compound  symmetry  case  functional  remark  result
ReV$_3$Ta$_2$  R$\bar{3}$m, #166  -  HSE12s  -  cell volume per atom 15.1 A^3/atom
NbWGe2Si2  C2/m  -  HISS  -  density of states N(E) averaged over approximately E$_F$ ± 0.2 eV 0.211 states/eV per atom
Sr$_3$BaS$_4$  P4/mmm, #123  -  PET-OMat-S (machine-learned potential)  -  ΔH$_f$ -2.12 eV atom⁻¹
AgAu$_5$  P$\bar{6}$2m, #189  sheared by +1.5% between the [0001] and [11$\bar{2}$0] axes  EAM (force field)  -  lowest zone-center optical phonon frequency (negative if imaginary) 50.81 cm⁻¹
In3Ga2AsP4  R3m  -  PET-MAD-S 1.6 (machine-learned potential)  -  lowest zone-center optical phonon frequency (negative if imaginary) 38.91 cm⁻¹; isotropic average of the lattice thermal conductivity tensor at 300 K 21.28 W/m·K; κ$_{ph}$(300 K) perpendicular to the c axis 23.61 W/m·K; average lattice thermal conductivity of the isotopically pure crystal at 300 K 21.49 W/m·K
Ba2AuP  R3m  -  PBEsol  -  lowest zone-center optical phonon frequency (negative if imaginary) 54.02 cm⁻¹
YScAgIn  F-43m  -  SevenNet-l3i5 (machine-learned potential)  -  longitudinal wave velocity of the polycrystalline aggregate 3.635 km s⁻¹; S-wave velocity of the polycrystalline material 1.506 km s⁻¹; Θ$_D$ (elastic) 176.0 K
Zn$_2$BeMnO$_4$  I$\bar{4}$2m, #121  -0.8% uniaxial deformation along [110]  r2SCAN  -  maximum spin magnetic moment on a single atom 4.171 Bohr magnetons; E(ε) − E(0) 0.307 meV/atom; uniaxial stress σ (positive in tension) -1.147 GPa
PtHf$_2$S$_4$Se$_2$  C2/m, #12  -  rVV10  -  lowest zone-center optical phonon frequency (negative if imaginary) 33.12 cm⁻¹
Zr3TaC  Pm-3m  -  LDA+SOC  without LO-TO splitting  top zone-centre optical mode 547 cm⁻¹
Zn$_2$Cu$_2$Ca$_3$P$_4$  P$\bar{3}$m1, #164  -  PET-OMat-S (machine-learned potential)  without LO-TO splitting  top zone-centre optical mode 302 cm⁻¹
TiZnLu$_2$O$_6$  R$\bar{3}$, #148  -  MS-B86bl  -  directional harmonic mean hole mass ⟨1/m$_h$*⟩⁻¹ 1.071 m0
Al$_4$CuSi  R$\bar{3}$m, #166  -  PET-OMat-S (machine-learned potential)  -  C$_{44}$ 26.01 GPa; Poisson's ratio (Voigt–Reuss–Hill average) 0.331; longitudinal wave velocity of the polycrystalline aggregate 6.113 km s⁻¹; S-wave velocity of the polycrystalline material 3.075 km s⁻¹; Θ$_D$ (elastic) 399.3 K
W$_3$Ti$_2$V  P4/mmm, #123  -  HSE06  -  ΔH$_f$ 0.10 eV atom⁻¹
Ga$_3$AgBa  I4mm, #107  -  PET-OMAD-S (machine-learned potential)  without LO-TO splitting  top zone-centre optical mode 172 cm⁻¹
TaNbAu2  P4/mmm  -  PBEsol  -  electron-phonon resistivity at 300 K 14.3 uOhm cm